Computed values

SrIrFeB2 (space group I-4m2, tetragonal) by HSE06 hybrid DFT => electronic density of states near the Fermi level (within about 0.2 eV) 0.420 states/eV per atom, electron spin polarization in an energy window around E_F -8.05 %, largest local magnetic moment (spin contribution) 2.457 μ_B
TiSn2Se6 (space group C2/m, monoclinic) by optB88-vdW => electronic density of states near the Fermi level (within about 0.2 eV) 0.344 states/eV per atom
AgSn2Te3 (space group Immm, orthorhombic) by r2SCAN+rVV10 => electronic density of states near the Fermi level (within about 0.2 eV) 0.365 states/eV per atom
Cd3SnTe4 (space group R-3m, rhombohedral) by r2SCAN+rVV10 => electronic density of states near the Fermi level (within about 0.2 eV) 0.151 states/eV per atom
Ag3Zn2Al (space group Cmmm, orthorhombic) by PBEsol+D3(BJ) => electronic density of states near the Fermi level (within about 0.2 eV) 0.208 states/eV per atom
Mo2Si (space group P4/nmm, tetragonal), on the lattice of Ti2Si by BEEF-vdW => electronic density of states near the Fermi level (within about 0.2 eV) 0.763 states/eV per atom
CaAu5Zn (space group I-4m2, tetragonal) by DFT (PBEsol) (remark: doubtful) => electronic density of states near the Fermi level (within about 0.2 eV) 0.399 states/eV per atom
TaTiNbAu (space group P4mm, tetragonal), on the lattice of HfTiNbAu by HSE06 hybrid DFT => electronic density of states near the Fermi level (within about 0.2 eV) 0.742 states/eV per atom, mean magnitude of the group velocity on the Fermi surface 4.006 10⁵ m/s
SrCuZn2Ga (space group Imm2) by OFR2 => electronic density of states near the Fermi level (within about 0.2 eV) 0.492 states/eV per atom
NiAu2Cu (space group Pmmm) by r2SCAN+rVV10 => electronic density of states near the Fermi level (within about 0.2 eV) 0.477 states/eV per atom, mean magnitude of the group velocity on the Fermi surface 5.676 10⁵ m/s
MgYPt2Al2 (space group P-3m1, trigonal) by HSE06 hybrid DFT => electronic density of states near the Fermi level (within about 0.2 eV) 0.396 states/eV per atom
Ag5Si (space group P-62m) by vdW-DF3-opt2 => electronic density of states near the Fermi level (within about 0.2 eV) 0.349 states/eV per atom